Simulation summary

ordered Cs0.5Rb0.5Cl in P4/mmm | HSE06@PBE | computed band gap 6.1 eV
W2TaC3(11-20) surface in P-6m2, 5.9 Å thick layer | PBEsol | computed band gap 0.0 eV